aqueous conversion of [In(C2H7NO)2(H2O)2]³⁺ (distorted octahedral, singlet, ligand bound by 2 alcohol OH and 2 amine N, protonated at coordinated alcohol O ×2) to [In(C2H7NO)2(H2O)3]³⁺ (octahedral, singlet, ligand bound by 1 alcohol OH and 2 amine N, protonated at alcohol O and coordinated alcohol O), balanced by liquid water; ligand, in any protonation state: ethanolamine | LC-ωPBE-D3(BJ)/SMD//B3LYP-D4 with no outer waters (remark: not checked against measurements) | standard Gibbs energy change at 25 °C 15.2 kJ/mol
Zr-substituted perovskite CaTiO3 (7 Zr on Ti sites per 8 formula units), one quasi-random cell, stress-free, space group P-1, pseudocubic axes a ≤ b ≤ c | PBEsol (remark: the same calculation in PBEsol on the r2SCAN+rVV10 structure missed its lab check) | optical permittivity along a 4.80 | optical permittivity along b 4.87 | optical permittivity along c 4.89
the aqueous cleavage of the Si-Si bond of Si(SiH3)(OH)2-SiH3 (a cluster model of silicon) by NH3, 3 further explicit waters, etchant at 1 mol/L, an alternative to the lowest path found, associative path | ωB97M-V/C-PCM//B3LYP-D4 (remark: this method missed its lab check) | Gibbs energy barrier at 25 °C (largest rise from the reactants or any minimum reached first) 93.0 kJ/mol
hydroxylated α-Al2O3(0001), with 15.3 bridging OH per nm², reaction (O)2AlCl* + H2O → (O)2Al(OH)* + HCl (co-reactant's ligand exchange; following O-H* + AlCl3 → O-AlCl2* + HCl and then O-H* + O-AlCl2* → (O)2AlCl* + HCl; the grafted Al is bonded to two O and one OH of the surface), 1.37 nm² cell | HSE06-D3(BJ)//r2SCAN+rVV10 (remark: r2SCAN+rVV10 missed its lab check on barriers; the saddle may be that of another motion) | activation barrier (from the adsorbed state) 0.62 eV | transition-state energy (relative to the separated reactants) -0.03 eV | reverse barrier (from an intermediate) 0.28 eV | overall barrier (largest rise from any state to a later one, desorption included) 1.29 eV
gaseous CoH(CO)2, name: dicarbonylhydridocobalt | PBE0-D3(BJ)//ωB97X-D3(BJ) (remark: not checked against measurements; the double hybrid and the other functionals disagree) | adiabatic electron affinity 1.34 eV | anion vertical detachment energy 2.08 eV
Al(C2H5)3 adsorbed on Al/Co-terminated CoAl(110) | RPBE//rev-vdW-DF2 (remark: the same calculation in rev-vdW-DF2 missed its lab check; some starts fell apart, so it may be short-lived) | adsorption energy (negative if bound) -0.24 eV | formation energy (against Al(s), CH4(g) and H2(g)) 4.72 eV
Si(001) surface with a 2×1 surface unit cell and Cl termination, reaction GeH2(g) + Cl* → GeH2Cl* (insertion in a surface bond) at a surface Ge atom next to Si, 2.36 nm² cell | transition-state theory on rev-vdW-DF2//r2SCAN+rVV10 (remark: not checked against measurements; a barrierless path may exist) | log10 of the rate of crossing the barrier in s⁻¹ (from the gas at 1 Torr, per free site, 400 °C) 4.2 | log10 of the rate of crossing the barrier in s⁻¹ (from the gas at 1 Torr, per free site, 600 °C) 3.6 | log10 of the rate of crossing the barrier in s⁻¹ (from the gas at 1 Torr, per free site, 800 °C) 3.3 | log10 of the rate of crossing the barrier in s⁻¹ (from the gas at 1 Torr, per free site, 1000 °C) 3.2 | log10 of the rate constant of crossing the barrier in s⁻¹ (from the adsorbed state, 400 °C) 11.9 | log10 of the rate constant of crossing the barrier in s⁻¹ (from the adsorbed state, 600 °C) 12.0
Re on Mo's site beside O on S's site in free-standing monolayer 2H-MoS2 | r2SCAN+rVV10 (remark: a lower bound, as the guest's own compounds aren't counted; not checked against measurements) | formation energy when neutral (Mo-rich, with Re from hcp Re and O from O2 gas) -0.67 eV | formation energy when neutral (S-rich, with Re from hcp Re and O from O2 gas) -2.06 eV
transition state for the gas-phase abstraction reaction MoO2F2 + H → MoO2F + HF, doublet path | ωB97X-D3(BJ) | magnitude of the imaginary frequency 718 cm-1 | Mo-H distance (additional bond between the two reactants) 1.88 Å | Mo-H Mayer bond order (additional bond between the two reactants) 0.51 | total Hirshfeld charge on the first reactant's atoms -0.09 e | net spin population on the first reactant's atoms 0.69
Ni1 Si1 (Pnma), MnP-type structure, axes b < a < c, in shear on (001) along [010], other stresses relaxed | r2SCAN | volume change (at 1.4% shear strain) 0.0 % | volume change (at 3.5% shear strain) 0.1 % | volume change (at 7% shear strain) 0.5 % | volume change (at 8.8% shear strain) 0.8 % | volume change (at 9.9% shear strain) 1.1 % | volume change (at 10.5% shear strain) 1.2 %
amorphous SiO2 with 4.1 Si-CH3 groups/nm², O atom (bonded to C and Hf, and to Si of the surface) of intact adsorbed Hf(OMe)4, coverage 0.69 per nm² | r2SCAN ΔSCF on r2SCAN+rVV10 geometries (remark: its lab check passed, but had no case like this; one small patch, and a learned potential made the glass) | core-level O 1s binding energy (from the vacuum level of the adsorbate-free surface, calibrated to one measured line) 537.80 eV | core-level O 1s binding-energy shift (relative to the substrate's own line) 0.47 eV | initial-state part of the O 1s shift (relative to the substrate's own line) 0.83 eV | final-state (screening) part of the O 1s shift (relative to the substrate's own line) -0.36 eV
vacant O site in amorphous In–Ga–Zn oxide (In:Ga:Zn = 1:2:1), mean over 4 sites with 1 In + 1 Ga + 1 Zn around the O site | HSE06 (remark: a learned potential made the glass; not checked against measurements; the RPA puts such levels lower in energy) | transition level below conduction band (+2/0) 0.41 eV | transition level below conduction band (+2/0, with both charges kept at one site) 0.41 eV
monoclinic Ga2O3, substitutional Zn on the Ga site, tetrahedral Ga site, charge -1, no free-carrier scattering, averaged over directions | r2SCAN + T-matrix and Boltzmann transport (remark: this method missed its lab check on dopants that give free carriers; the defect's scattering is probably a little low) | lattice thermal conductivity at 300 K (1e17 defects/cm³) 18.7 W/(m K) | lattice thermal conductivity at 300 K (1e18 defects/cm³) 18.7 W/(m K) | lattice thermal conductivity at 300 K (1e19 defects/cm³) 18.6 W/(m K) | lattice thermal conductivity at 300 K (1e20 defects/cm³) 17.7 W/(m K) | lattice thermal conductivity at 300 K (1e21 defects/cm³) 13.4 W/(m K)
gas-phase dissociative ionization e⁻ + NiF(acac) → Ni(acac) + F⁺ + 2 e⁻, acac: acetylacetonato | r2SCAN-D4//ωB97X-D3(BJ) (remark: not checked against measurements) | thermochemical threshold energy at 0 K 22.32 eV
an O vacancy near the interface of SiO2 on the polar faces of GaN, 0.7 Å into the amorphous SiO2 from interface 1, the Ga face, (0001), of GaN against SiO2, total charge 0, reaction: the O vacancy + H2 → 2 H on its cations | r2SCAN (remark: one path at one site in one model; not checked against measurements) | forward barrier 0.34 eV | reverse barrier 1.68 eV | reaction energy (final less initial state) -1.34 eV
the gas-phase reaction GaMe(NH2)2 → Ga(NH2)2 + Me | CCSD(T)//PBE0-D3(BJ) (remark: not checked against measurements; a structure keeps a stray imaginary mode) | bond dissociation enthalpy at 298 K 331.3 kJ/mol
hydroxylated rutile SnO2(110) with 4.7 terminal OH and 4.7 μ-OH per nm², reaction O-Sn(NMe2)3* → O-SnH(NMe2)2* + MeN=CH2 (β-hydride elimination; following O-H* + Sn(NMe2)4 → O-Sn(NMe2)3* + HNMe2; the grafted Sn is bonded to one O and one OH of the surface), 1.29 nm² cell | RPBE//r2SCAN+rVV10 (remark: not checked against measurements; a lower path may exist; other bonds change too; sensitive to the slab's thickness) | activation barrier (from the start of the path) 1.81 eV | reverse barrier (from the adsorbed products) 1.13 eV
amorphous In-Ga mixed oxide with a molar In-to-Ga ratio of 1:2, Ga atom (bonded to 5 O; 3.97 Å from the defect) at an O vacancy holding one H (charge -1; as H on metal; the missing O was bonded to 4 Ga; nearest metals Ga at 1.7 Å, Ga at 2.0 Å, Ga at 2.2 Å, Ga at 2.2 Å and Ga at 3.3 Å) | HSE06 on r2SCAN geometries (remark: such values missed their lab check; a learned potential made the glass; it may ionize in a larger cell; metals trap two of the electrons, and in HSE06 such forms are almost never as stable as charge +1) | quadrupole coupling C_Q of ⁷¹Ga -28.1 MHz
amorphous In-Zn mixed oxide with a molar In-to-Zn ratio of 1:2, In atom (neighbours O at 2.09, 2.15, 2.20, 2.25, 2.33 and 2.35 Å; nearest metal Zn at 3.20 Å; 3.96 Å from the defect) at interstitial H (charge 0; as H on metal; nearest metals Zn at 1.8 Å, Zn at 2.0 Å, In at 2.2 Å, Zn at 3.1 Å and Zn at 3.1 Å) | HSE06 on r2SCAN geometries (remark: a learned potential made the glass; the structure isn't a minimum in HSE06; this form is never the stable one in HSE06) | net s spin on the atom (in its PAW sphere) -0.002 electrons | net p spin on the atom (in its PAW sphere) -0.001 electrons | net d spin on the atom (in its PAW sphere) 0.001 electrons
amorphous Si3N4 surface with 4.3 NH2 nm⁻² and 4.3 NH nm⁻², reaction N-H* + HfCp(NMe2)3 → N-Hf(C5H5)(NMe2)2* + HNMe2 (HfCp(NMe2)3 = (cyclopentadienyl)tris(dimethylamido)hafnium) at a full inhibitor layer of butanal (bound by butanal → C4H8O*; 0.9 per nm²), 1.16 nm² cell | r2SCAN+rVV10 (remark: not checked against measurements; its edge-sharing tetrahedra may be unusually reactive; one patch of a glass that a learned potential made; the slab has a lower form) | transition-state energy (relative to the separated reactants) -0.40 eV | activation barrier (from the adsorbed state) 0.78 eV | shift of the transition-state energy by the inhibitor (inhibited less uninhibited surface, each at its best site) 0.08 eV | reaction energy (from the separated reactants to the adsorbed products) -0.95 eV | reaction energy (from the separated reactants to the separated products) -0.72 eV
aqueous acid–base equilibrium [WO2(C3H3O4)(OH)(H2O)] ⇌ H⁺ + [WO2(C3H2O4)(OH)(H2O)]⁻, ligand, in any protonation state: malonate | PBE0-D3(BJ)/SMD//B3LYP-D4 with no outer waters and a literature proton hydration energy (remark: the same calculation in ωB97M-V/SMD missed its lab check; the method's mean absolute error on like measurements is 4.1 log units) | pKa at 25 °C -1.3
full-Heusler ScPt2Sn, r2SCAN structure | LAK (remark: the lattice has imaginary phonons at 295 K in one or more functionals) | product ρλ of resistivity and mean free path (constant mean free path) 10.2 ×10⁻¹⁶ Ω m²
clean GaN(10-10), neutral Ge atom on Ga's site, 1.32 nm² cell | rev-vdW-DF2//r2SCAN+rVV10 (remark: r2SCAN+rVV10 missed its lab check; the reference has a trapped carrier, so it depends on that one's depth) | segregation energy from the sixth atomic layer to the top atomic layer (negative if favourable) -0.99 eV | segregation energy from the sixth atomic layer to the second atomic layer (negative if favourable) -0.86 eV | segregation energy from the sixth atomic layer to the third atomic layer (negative if favourable) -0.20 eV | segregation energy from the sixth atomic layer to the fourth atomic layer (negative if favourable) -0.29 eV
oxidative addition reaction RhCl(CO)2 + H2 → RhH2Cl(CO)2 in the gas phase | ωB97M-V//ωB97X-D3(BJ) (remark: this method missed its lab check on activation energies) | transition-state enthalpy at 298 K (relative to the separated reactants, singlet path, step 2 of 2) -41.3 kJ/mol